{"compound": "methylated amorphous SiO2 as a model for SiOCH, with 2.8 Si–CH3 nm⁻² and 1.4 OH nm⁻²", "system": "acetone adsorbed, cell footprint 1.45 nm², gas pressure set to 10 Pa", "method": "transition-state theory on rev-vdW-DF2//r²SCAN+rVV10", "remark": "not checked against measurements; one patch of a glass that a learned potential made; the slab may have a lower form", "log10 of the equilibrium fractional coverage by the intact molecule at 250 °C, ignoring reactions": -5.8}